Computed values

Task: estimate the LDA on r2SCAN+rVV10 geometries result for a free-standing (101) film of 12 cation layers cut from polar orthorhombic (Pca21) Hf0.5Zr0.5O2 (polar axis c, Hf and Zr in alternate planes, with 1 × (F⁻ added on the positive face and O replaced by F on the negative face) per 37 Å² cell) (remark: not checked against measurements).
Answer: specific surface energy (mean of both faces, relative to the crystal and free HF and H2O at 0 K) 1.2 J/m², energy with respect to the bulk monoclinic (P21/c) phase and isolated HF and H2O molecules at 0 K 273.4 meV per cation, parent bulk phase energy with the monoclinic (P21/c) bulk set to zero 43.3 meV per cation, energy change relative to the clean slab per surface charge pair added, with HF uptake and H2O release (negative if favourable) -4.488 eV and E_vac(P+ face) − E_vac(P− face) -0.31 eV

Task: estimate the PBEsol on r2SCAN+rVV10 geometries result for an m-ZrO2 (-101) slab in vacuum (P21/c, 8 cation layers) (3 O replaced by 2 F apiece on each surface per 35 Å² cell) (remark: not checked against measurements).
Answer: specific surface energy (mean of both faces, relative to the crystal and free HF and H2O at 0 K) -0.9 J/m², energy with respect to the bulk monoclinic (P21/c) phase and isolated HF and H2O molecules at 0 K -248.0 meV per cation, total-energy change per oxygen atom of the bare film replaced by 2 F, with uptake of HF and release of H2O (exothermic if negative) -1.649 eV and vacuum-level difference ΔE_vac between the two sides (absolute value) 0.00 eV

Task: estimate the r2SCAN on r2SCAN+rVV10 geometries result for a free-standing (110) film of 8 cation layers cut from polar orthorhombic (Pca21) HfO2 (polar axis c, with 4 H2O taken up on each face per 36 Å² cell) (remark: the same calculation in r2SCAN+rVV10 missed its lab check).
Answer: specific surface energy (mean of both faces, relative to the crystal and free H2O at 0 K) -0.7 J/m² and adsorption energy per H2O relative to the bare film (negative if favorable) -1.421 eV